Q: What does HSE06 ΔSCF on r²SCAN geometries give for a metal with a share of the trapped electrons at an O vacancy (charge 0) in amorphous InGaZnO_x (In/Ga/Zn molar ratio 2/1/2) (remark: not checked against measurements; a learned potential made the glass; some sites may ionize in a larger cell; some sites include a lasting rearrangement of the glass)?
A: The site-averaged Ga 2p CLS (16 Ga sites, site BE minus mean Ga BE in the defect-free film) is -0.33 eV, the Ga 2p binding energy minus its mean value in the defect-free film (minimum over 16 Ga sites) is -1.00 eV, the shift in Ga 2p core-electron binding energy (ΔCEBE) from the Ga average of the film without defects, maximum of 16 gallium sites is 0.14 eV, the 1-standard-deviation spread of the Ga 2p XPS chemical shift over the 16 sites at which that atom is gallium is 0.30 eV and the mean Ga 2p core-level binding-energy shift over the 13 sites bonded to 3 O (relative to the Ga mean in the defect-free film) is -0.37 eV.

Q: What does r²SCAN ΔSCF give for a Ga atom (with a share of the trapped electrons; neighbours O at 1.87, 1.89 and 1.94 Å; nearest metal Ga at 2.43 Å; 1.31 Å from the defect) at an O vacancy (charge 0; the missing O was bonded to 3 Ga; nearest metals Ga at 1.3 Å, Ga at 1.8 Å, Ga at 2.9 Å, Zn at 3.4 Å and Ga at 3.5 Å) in amorphous Ga-Zn-O with Ga:Zn = 2:1 (remark: not checked against measurements; a learned potential made the glass; includes a lasting rearrangement of the glass)?
A: The Ga 2p core-level binding energy shift relative to the Ga average in the defect-free film is -0.56 eV.

Task: estimate the HSE06 ΔSCF on r²SCAN geometries result for a Ga atom (neighbours O at 1.89, 1.91, 1.92, 1.98 and 1.99 Å; nearest metal Ga at 2.94 Å) in amorphous In-Ga oxide (In:Ga = 1:2) (defect-free, quenched sample 6) (remark: not checked against measurements; a learned potential made the glass).
Answer: Ga 2p core-level binding energy shift relative to the Ga average in the defect-free film -0.54 eV

Task: estimate the HSE06 ΔSCF result for a Ga atom (bonded to 2 O at 1.83 to 2.06 Å and 2 N at 1.90 Å; 2.0 Å from the defect's centre; 0.8 Å into the GaN from the interface at the Ga face (0001) of GaN) at an N vacancy (charge +3; 1.3 Å into the GaN from the interface at the Ga face (0001) of GaN) in a stack of SiO2 on polar-face GaN (remark: atoms' shifts narrowly missed their lab check; one small model of the interface; includes a wider rearrangement of the stack; atoms move off their sites; not converged with the cell's size).
Answer: Ga 2p binding energy minus its average over interior sites of the GaN without the defect 2.00 eV